crystal	space group	case	functional	remark	result
Ag7Zn3	C2/m	-3% biaxial strain in the (001) plane	r2SCAN+D4	-	DOS within ~0.2 eV of EF 0.233 states/eV per atom; energy difference ΔE with respect to the unstrained lattice 10.44 meV/atom; average in-plane stress (σxx + σyy)/2 (tensile > 0) -3.360 GPa
LaAu	R-3m	-	PBEsol	-	DOS within ~0.2 eV of EF 0.944 states/eV per atom; Fermi velocity averaged over the Fermi surface 4.535 10⁵ m/s; energy difference ΔE with respect to the Pnma phase 153.0 meV/atom; isotropic shear modulus μ (Hill approximation) 9.74 GPa; VRH Young's modulus 27.84 GPa; νH 0.428
Nb4Au3	No. 191	-	LDA	-	DOS within ~0.2 eV of EF 0.940 states/eV per atom
RhPdAs	No. 129	uniaxially strained by -0.8% along [100]	HSE06	-	DOS within ~0.2 eV of EF 0.127 states/eV per atom; energy difference ΔE with respect to the unstrained lattice 0.471 meV/atom; uniaxial normal stress (compression negative) -1.135 GPa
1T-NbS2	P-3m1	-	vdW-DF	-	DOS within ~0.2 eV of EF 0.635 states/eV per atom; Fermi velocity averaged over the Fermi surface 4.243 10⁵ m/s
Ni2Ge	No. 194	-	PBEsol	-	DOS within ~0.2 eV of EF 0.613 states/eV per atom
YSc2Pd3	P4/mmm	-	HSE06	-	DOS within ~0.2 eV of EF 0.490 states/eV per atom
LiNbPt2	No. 123	(001)-plane biaxial strain: -1%	BEEF-vdW	-	DOS within ~0.2 eV of EF 0.649 states/eV per atom; average in-plane stress (σxx + σyy)/2 (tensile > 0) -2.247 GPa
SmCo2P2	I4/mmm	+1.6% uniaxial strain along [001], other dimensions held	r2SCAN+SOC	-	DOS within ~0.2 eV of EF 1.112 states/eV per atom; max. atomic spin moment ms 5.203 μ_B; magnitude of the largest atomic orbital magnetic moment 0.539 μ_B
ScHfN	P-6m2	at 5 GPa	PBEsol	-	DOS within ~0.2 eV of EF 0.362 states/eV per atom
RuNiCu	No. 44	uniaxially strained by +2.4% along [010]	TPSS	-	DOS within ~0.2 eV of EF 1.523 states/eV per atom; Fermi velocity averaged over the Fermi surface 2.053 10⁵ m/s
Mo3Al4	No. 139	-	PBEsol	-	DOS within ~0.2 eV of EF 0.701 states/eV per atom
TiAl2	Cmmm	at 1.5 GPa	r2SCAN	-	DOS within ~0.2 eV of EF 0.399 states/eV per atom
TiFe4Ir	F-43m	-	HSE06	doubtful	DOS within ~0.2 eV of EF 0.556 states/eV per atom; spin polarisation near the Fermi level -31.39 %; max. atomic spin moment ms 2.816 μ_B
LaNi	No. 63	(001)-plane biaxial strain: -2%	HSE06	-	DOS within ~0.2 eV of EF 0.626 states/eV per atom; Fermi velocity averaged over the Fermi surface 4.905 10⁵ m/s
Au5Ga3	No. 123	same cell size and shape as Au5Al3	PBEsol	-	DOS within ~0.2 eV of EF 0.286 states/eV per atom